First-principles data

Within DFT (r2SCAN), Co3NiSi8 (#221) is found to have an electrons per atom (filled shells, Co 3d) of 8.1, a band centre from the Fermi level (filled shells, Co 3d) of -2.36 eV, an electrons per atom (filled shells, Ni 3d) of 8.9, a band centre from the Fermi level (filled shells, Ni 3d) of -3.25 eV, an electrons per atom (filled shells, Si 3p) of 2.8 and a band centre from the Fermi level (filled shells, Si 3p) of -4.69 eV.
PdSnS4 (#10) was studied in r2SCAN+rVV10, where its electrons per atom (filled shells, Pd 4d) equals 8.5, its band centre from the valence band top (filled shells, Pd 4d) equals -3.96 eV, its electrons per atom (filled shells, Sn 5s) equals 1.2, its band centre from the valence band top (filled shells, Sn 5s) equals -7.78 eV, its electrons per atom (filled shells, Sn 5p) equals 2.0 and its electrons per atom (filled shells, S 3p) equals 4.5.
MgZr4S8 (#12) was studied in DFT (r2SCAN), where its electrons per atom (filled shells, Zr 4d) equals 2.7, its electrons per atom (filled shells, S 3p) equals 4.7 and its band centre from the Fermi level (filled shells, S 3p) equals -4.02 eV.
Within DFT (r2SCAN), tantalum dioxide (#88) is found to have an electrons per atom (filled shells, Ta 5d) of 2.7, a band centre from the valence band top (filled shells, Ta 5d) of -4.90 eV, an electrons per atom (filled shells, O 2p) of 4.9 and a band centre from the valence band top (filled shells, O 2p) of -5.73 eV.
Within DFT (r2SCAN), La2PdIn (P4/mmm) is found to have an electrons per atom (filled shells, La 5d) of 2.1, a band centre from the Fermi level (filled shells, La 5d) of -1.95 eV, an electrons per atom (filled shells, La 4f) of 0.2, a band centre from the Fermi level (filled shells, La 4f) of -1.60 eV, an electrons per atom (filled shells, Pd 4d) of 9.2 and a band centre from the Fermi level (filled shells, Pd 4d) of -3.23 eV.
NaAuTe2 (#14) was studied in r2SCAN+rVV10, where its electrons per atom (filled shells, Au 5d) equals 9.6, its band centre from the valence band top (filled shells, Au 5d) equals -4.43 eV, its electrons per atom (filled shells, Te 5s) equals 1.9, its band centre from the valence band top (filled shells, Te 5s) equals -10.86 eV, its electrons per atom (filled shells, Te 5p) equals 4.6 and its band centre from the valence band top (filled shells, Te 5p) equals -2.11 eV.
Cs2KFeCl6 (#225) was studied in r2SCAN+U+rVV10, where its electrons per atom (filled shells, Cl 3p) equals 5.7 and its band centre from the valence band top (filled shells, Cl 3p) equals -1.15 eV.
Within DFT (r2SCAN), La2RuPd (Amm2) is found to have an electrons per atom (filled shells, Pd 4d) of 9.2 and a band centre from the Fermi level (filled shells, Pd 4d) of -3.28 eV.
Within r2SCAN+rVV10, CsRbZn2As2 (P-3m1) is found to have an electrons per atom (filled shells, Cs 5p) of 6.0, a band centre from the valence band top (filled shells, Cs 5p) of -9.64 eV, an electrons per atom (filled shells, Rb 4p) of 6.0, a band centre from the valence band top (filled shells, Rb 4p) of -11.93 eV, an electrons per atom (filled shells, Zn 3d) of 10 and a band centre from the valence band top (filled shells, Zn 3d) of -7.09 eV.
CaMg3Bi3 (#148) was studied in r2SCAN+rVV10, where its electrons per atom (filled shells, Bi 6s) equals 1.9, its band centre from the Fermi level (filled shells, Bi 6s) equals -10.19 eV, its electrons per atom (filled shells, Bi 6p) equals 4.6 and its band centre from the Fermi level (filled shells, Bi 6p) equals -1.54 eV.
Within DFT (r2SCAN), SrAg2MgF6 (P21/c) is found to have an electrons per atom (filled shells, Ag 4d) of 10, a band centre from the valence band top (filled shells, Ag 4d) of -0.74 eV, an electrons per atom (filled shells, F 2p) of 5.8 and a band centre from the valence band top (filled shells, F 2p) of -3.38 eV.
Within DFT (r2SCAN), NbAuGa2 (P4/mmm) is found to have an electrons per atom (filled shells, Nb 4d) of 4.6, a band centre from the Fermi level (filled shells, Nb 4d) of -2.52 eV, an electrons per atom (filled shells, Au 5d) of 9.5, a band centre from the Fermi level (filled shells, Au 5d) of -5.50 eV, an electrons per atom (filled shells, Ga 4s) of 1.1 and a band centre from the Fermi level (filled shells, Ga 4s) of -7.20 eV.
C12H10CdN2O8 (#13) was studied in r2SCAN+rVV10, where its electrons per atom (filled shells, N 2p) equals 2.2, its band centre from the valence band top (filled shells, N 2p) equals -6.59 eV, its electrons per atom (filled shells, H 1s) equals 0.5, its band centre from the valence band top (filled shells, H 1s) equals -6.44 eV, its electrons per atom (filled shells, Cd 4d) equals 10 and its band centre from the valence band top (filled shells, Cd 4d) equals -6.55 eV.
Within DFT (r2SCAN), BaAgGa2 (R-3m) is found to have an electrons per atom (filled shells, Ga 4p) of 2.5 and a band centre from the Fermi level (filled shells, Ga 4p) of -2.23 eV.
Within DFT (r2SCAN), RhPt6Ga (#69) is found to have an electrons per atom (filled shells, Rh 4d) of 8.2, a band centre from the Fermi level (filled shells, Rh 4d) of -2.69 eV, an electrons per atom (filled shells, Pt 5d) of 8.9, a band centre from the Fermi level (filled shells, Pt 5d) of -3.48 eV, an electrons per atom (filled shells, Ga 4s) of 1.2 and a band centre from the Fermi level (filled shells, Ga 4s) of -7.72 eV.
Within DFT (r2SCAN), Sc6FeSn2 (#189) is found to have an electrons per atom (filled shells, Sc 3d) of 1.8, a band centre from the Fermi level (filled shells, Sc 3d) of -1.34 eV, an electrons per atom (filled shells, Fe 3d) of 6.7, a band centre from the Fermi level (filled shells, Fe 3d) of -2.53 eV, an electrons per atom (filled shells, Sn 5s) of 1.4 and a band centre from the Fermi level (filled shells, Sn 5s) of -7.63 eV.
Within DFT (r2SCAN), Sr2YbPaO6 (#166) is found to have an electrons per atom (filled shells, Yb 5d) of 1.3, a band centre from the valence band top (filled shells, Yb 5d) of -3.42 eV, an electrons per atom (filled shells, Yb 4f) of 13, a band centre from the valence band top (filled shells, Yb 4f) of -1.29 eV, an electrons per atom (filled shells, Pa 6d) of 1.7 and a band centre from the valence band top (filled shells, Pa 6d) of -3.81 eV.
Within DFT (r2SCAN), RbIF6 (#148) is found to have an electrons per atom (filled shells, Rb 4p) of 6.0, a band centre from the valence band top (filled shells, Rb 4p) of -8.07 eV, an electrons per atom (filled shells, I 5p) of 1.7, a band centre from the valence band top (filled shells, I 5p) of -6.66 eV, an electrons per atom (filled shells, F 2p) of 5.5 and a band centre from the valence band top (filled shells, F 2p) of -3.41 eV.
Within DFT (r2SCAN), Pr5Si2O8(SeO3)3F (P-1) is found to have an electrons per atom (filled shells, O 2p) of 4.9, a band centre from the valence band top (filled shells, O 2p) of -2.31 eV, an electrons per atom (filled shells, F 2p) of 5.5 and a band centre from the valence band top (filled shells, F 2p) of -3.88 eV.
Within r2SCAN+U, Rb4CuZn3F12 (#139) is found to have an electrons per atom (filled shells, F 2p) of 5.8 and a band centre from the valence band top (filled shells, F 2p) of -2.91 eV.
Within r2SCAN+U, Ti2Sn(PO4)3 (#167) is found to have an electrons per atom (filled shells, Ti 3d) of 2.0, a band centre from the valence band top (filled shells, Ti 3d) of -5.20 eV, an electrons per atom (filled shells, Sn 5s) of 1.9, a band centre from the valence band top (filled shells, Sn 5s) of -5.46 eV, an electrons per atom (filled shells, Sn 5p) of 0.8 and a band centre from the valence band top (filled shells, Sn 5p) of -6.28 eV.
Within DFT (r2SCAN), Cs2CuF5 (#123) is found to have an electrons per atom (filled shells, Cs 5p) of 6.0, a band centre from the valence band top (filled shells, Cs 5p) of -4.96 eV, an electrons per atom (filled shells, Cu 3d) of 8.7, a band centre from the valence band top (filled shells, Cu 3d) of -3.35 eV, an electrons per atom (filled shells, F 2p) of 5.7 and a band centre from the valence band top (filled shells, F 2p) of -1.83 eV.
Within DFT (r2SCAN), Pb3CdF8 (#221) is found to have an electrons per atom (filled shells, Pb 6s) of 1.9, a band centre from the valence band top (filled shells, Pb 6s) of -4.30 eV, an electrons per atom (filled shells, Pb 6p) of 0.7, a band centre from the valence band top (filled shells, Pb 6p) of -3.29 eV, an electrons per atom (filled shells, Cd 4d) of 10 and a band centre from the valence band top (filled shells, Cd 4d) of -5.97 eV.
Within r2SCAN+U, Tl5Np2Cl12 (P1) is found to have an electrons per atom (filled shells, Tl 6s) of 2.0, a band centre from the valence band top (filled shells, Tl 6s) of -3.34 eV, an electrons per atom (filled shells, Tl 6p) of 0.7, an electrons per atom (filled shells, Np 6d) of 1.8, an electrons per atom (filled shells, Np 5f) of 4.0 and a band centre from the valence band top (filled shells, Np 5f) of -1.45 eV.
Ca4LaPd5 (P4/mmm) was studied in DFT (r2SCAN), where its electrons per atom (filled shells, La 5d) equals 2.2, its band centre from the Fermi level (filled shells, La 5d) equals -2.47 eV, its electrons per atom (filled shells, La 4f) equals 0.2, its band centre from the Fermi level (filled shells, La 4f) equals -2.38 eV, its electrons per atom (filled shells, Pd 4d) equals 9.6 and its band centre from the Fermi level (filled shells, Pd 4d) equals -2.83 eV.
C5N2S3Cl3 (#14) was studied in r2SCAN+rVV10, where its electrons per atom (filled shells, Cl 3p) equals 5.0 and its band centre from the valence band top (filled shells, Cl 3p) equals -5.02 eV.
V5W4Pd (P4/mmm) was studied in DFT (r2SCAN), where its electrons per atom (filled shells, V 3d) equals 3.9, its band centre from the Fermi level (filled shells, V 3d) equals -1.77 eV, its electrons per atom (filled shells, W 5d) equals 5.1, its band centre from the Fermi level (filled shells, W 5d) equals -2.30 eV, its electrons per atom (filled shells, Pd 4d) equals 9.2 and its band centre from the Fermi level (filled shells, Pd 4d) equals -3.96 eV.
Within DFT (r2SCAN), La6Zn2Ga (#69) is found to have an electrons per atom (filled shells, Ga 4s) of 1.2, a band centre from the Fermi level (filled shells, Ga 4s) of -6.01 eV, an electrons per atom (filled shells, Ga 4p) of 2.0 and a band centre from the Fermi level (filled shells, Ga 4p) of -1.52 eV.
KLiTcBr6 (#163) was studied in r2SCAN+rVV10, where its electrons per atom (filled shells, K 3p) equals 6.0, its band centre from the valence band top (filled shells, K 3p) equals -12.10 eV, its electrons per atom (filled shells, Tc 4d) equals 5.3, its band centre from the valence band top (filled shells, Tc 4d) equals -2.63 eV, its electrons per atom (filled shells, Br 4p) equals 5.4 and its band centre from the valence band top (filled shells, Br 4p) equals -1.60 eV.
Ir5Ga3 (#65) was studied in DFT (r2SCAN), where its electrons per atom (filled shells, Ir 5d) equals 8.0, its band centre from the Fermi level (filled shells, Ir 5d) equals -2.90 eV, its electrons per atom (filled shells, Ga 4s) equals 1.1, its band centre from the Fermi level (filled shells, Ga 4s) equals -7.84 eV, its electrons per atom (filled shells, Ga 4p) equals 2.2 and its band centre from the Fermi level (filled shells, Ga 4p) equals -4.72 eV.
Ba2Pt2Zn (Immm) was studied in DFT (r2SCAN), where its electrons per atom (filled shells, Ba 5p) equals 6.0, its band centre from the Fermi level (filled shells, Ba 5p) equals -13.99 eV, its electrons per atom (filled shells, Pt 5d) equals 9.4, its band centre from the Fermi level (filled shells, Pt 5d) equals -3.03 eV, its electrons per atom (filled shells, Zn 3d) equals 10 and its band centre from the Fermi level (filled shells, Zn 3d) equals -7.47 eV.
Within r2SCAN+rVV10, C6H9N3S3 (#176) is found to have an electrons per atom (filled shells, C 2p) of 2.7, a band centre from the valence band top (filled shells, C 2p) of -5.14 eV, an electrons per atom (filled shells, H 1s) of 0.7, a band centre from the valence band top (filled shells, H 1s) of -5.24 eV, an electrons per atom (filled shells, N 2p) of 3.5 and a band centre from the valence band top (filled shells, N 2p) of -3.55 eV.